Simulation summary

We ran DFT-r2SCAN on the (110) facet of AgSnBi (space group I4mm) (11.9-Å-thick slab) and found that its electronic density of states near the Fermi level (within about 0.2 eV) is 0.368 states/eV per atom.